First-principles data

compound & space group & system & method & remark & CBM depth below vacuum [eV] \\
\hline
BaAlGeF & P4/nmm, no. 129 & (101) surface plane, 3.9 Å thick film & hybrid DFT (HSE06) & - & 2.28 \\
Sc2GaAlN4 & C2/m & (010) surface, 7.7 Å film & hybrid DFT (HSE06) & - & 2.35 \\
calcium lanthanum tantalum oxide Ca$_2$LaTaO$_6$ & C2/m, no. 12 & (010) surface plane, 11.7 Å thick film & vdW-DF-C09 & - & 2.15 \\
barium magnesium phosphide Ba$_2$MgP$_2$ & Cmc2$_1$, no. 36 & (100) surface plane, 4.4 Å thick film & HISS & - & 1.12 \\
strontium tin selenide SrSn$_2$Se$_3$ & P$\bar{3}$m1, no. 164 & (10$\bar{1}$0) surface plane, 11.1 Å thick film & hybrid DFT (HSE06) & - & 4.09 \\
In3GaSe4 & Cm & sheet, 2 layers & r2SCAN+D3(BJ) & doubtful & 4.24 \\
NiAs-type MgTe & P63/mmc & (11-20) surface, 6.3 Å film & revTPSS & - & 4.33 \\
LaVO4 & P4/nbm & (100) surface, 11.5 Å film & DFT (r2SCAN) & - & 4.03 \\
Ga$_5$AlN$_3$As$_3$ & P31m, no. 157 & (10$\bar{1}$0) surface plane, 5.3 Å thick film & vdW-DF-cx & - & 4.30 \\
anti-PbCl2-type caesium sulfide & - & (110) surface plane, 13.5 Å thick film & DFT (PBEsol) & - & 0.97 \\
lithium tantalum oxide Li$_2$TaO$_3$ & C2/m, no. 12 & (010) surface plane, 4.4 Å thick film & DFT (PBEsol) & - & 2.84 \\
strontium zinc oxide Sr$_2$ZnO$_3$ & C2/c, no. 15 & (001) surface plane, 5.9 Å thick film & r2SCAN+D3(BJ)-ATM & - & 2.15 \\
ordered Sn$_{0.25}$Si$_{0.75}$ & Imm2, no. 44 & (010) surface plane, 6.6 Å slab, dangling bonds saturated with H & DFT (r2SCAN) & - & 3.68 \\
carbon & Fd$\bar{3}$m, no. 227 & (111) surface plane, 4.1 Å slab, dangling bonds saturated with H & DFT (r2SCAN) & - & 0.66 \\
rock-salt strontium polonide & - & (001) surface plane, 13.5 Å thick film & PBEsol+SOC & - & 2.81 \\
cadmium tin zinc telluride CdSnZn$_2$Te$_4$ & I$\bar{4}$, no. 82 & (100) surface plane, 13.0 Å thick film & r2SCAN+rVV10 & doubtful: the cells may differ in a second way, such as a distortion that only some of them made, so their differences needn't come from the stated change & 4.18 \\